At the PET-OMat-S (machine-learned potential) level, hexagonal diamond silicon in P6_3/mmc, no. 194 (biaxially strained by -3% in the (10-10) plane) shows an energy relative to the unstrained structure of 24.18 meV per atom and a mean in-plane normal stress in the tension-positive convention of -6.359 GPa.

At the PET-MAD-S 1.6 (machine-learned potential) level, O3-NaRhO2 in R-3m, no. 166 (biaxially strained by +2% in the (0001) plane) shows an energy relative to the unstrained structure of 6.691 meV per atom and a mean in-plane normal stress in the tension-positive convention of 4.966 GPa.

At the DFT-r2SCAN level, BN in F-43m (-1% uniaxial strain along [110]) shows an energy relative to the unstrained structure of 1.851 meV per atom and a tension-positive uniaxial stress of -9.564 GPa.

At the GFN1-xTB (tight binding) level, beta-silicon carbide ([110] axis strained uniaxially by -2.4%) shows an energy relative to the unstrained structure of 7.344 meV per atom and a tension-positive uniaxial stress of -8.742 GPa.

According to DFT-PBEsol, rhombohedral KO3Br in R3m, no. 160 (biaxially strained by +3.6% in the (0001) plane) has an energy relative to the unstrained structure of 5.277 meV per atom and a mean in-plane normal stress in the tension-positive convention of 1.429 GPa.

At the AM05 level, NaNCO in R3m (+1% biaxial strain in the (11-20) plane) shows an energy relative to the unstrained structure of 0.305 meV per atom and a mean in-plane normal stress in the tension-positive convention of 0.588 GPa.

At the DFT-PBE level, antifluorite Rb2Te in Fm-3m (-1% uniaxial strain along [001]) shows an energy relative to the unstrained structure of 0.282 meV per atom and a tension-positive uniaxial stress of -0.169 GPa.

At the WC level, hexagonal SiGe in P-6m2, no. 187 (biaxially strained by -1.2% in the (10-10) plane) shows an energy relative to the unstrained structure of 3.773 meV per atom and a mean in-plane normal stress in the tension-positive convention of -2.370 GPa.